{"compound": "SnGe4O9", "space_group": "C2", "method": "r²SCAN", "lattice constant a [Å]": 7.384, "lattice constant b [Å]": 11.51, "lattice constant c [Å]": 4.645, "density [g/cm³]": 5.126, "mean distance to the nearest neighbour [Å]": 1.790, "β of the conventional cell [°]": 114.8}
{"compound": "chalcopyrite CuGaSe₂", "space_group": "#122", "system": "at a pressure of 1 GPa", "experiment": "CuGaSe2 (chalcopyrite, I-42d) at ambient pressure: band gap = 1.73 eV (low temperature)", "method": "HSE", "computed band gap [eV]": 1.41}